Calculated properties

Compound & Space group & Theory & Result \\
\hline
Ba₂SrS₃ & P-3m1 & r²SCAN+rVV10 & gap slope with pressure -34.4 meV/GPa; computed gap slope with log volume 1.68 eV; computed least direct gap slope with log volume 2.08 eV; hydrostatic bulk modulus 48.8 GPa \\
Na₃Sn₂ClF₆ & R-3c & r²SCAN & gap slope with pressure -110 meV/GPa; computed gap slope with log volume 2.49 eV; computed least direct gap slope with log volume 2.23 eV; hydrostatic bulk modulus 22.7 GPa \\
C₁₂H₁₈ & P-1 & r²SCAN+rVV10 & gap slope with pressure -169 meV/GPa; computed gap slope with log volume 2.06 eV; computed least direct gap slope with log volume 0.98 eV; hydrostatic bulk modulus 12.2 GPa \\
InCrVF₆ & P312 & r²SCAN+U & gap slope with pressure -8.6 meV/GPa; computed gap slope with log volume 0.32 eV; computed least direct gap slope with log volume -0.19 eV; log moment slope with log volume 0.01; hydrostatic bulk modulus 36.9 GPa \\